Computed values

- Co5Ni (space group P-62m), (10-10) surface, 11.1 Å film: DFT (r2SCAN) net moment 1.7 μB/atom
- CaMnSb2 (space group P4/nmm, No. 129), (1 0 0)-oriented surface, 6.4 Å thick film: HISS (remark: not the ground state) net moment 0.8 μB/atom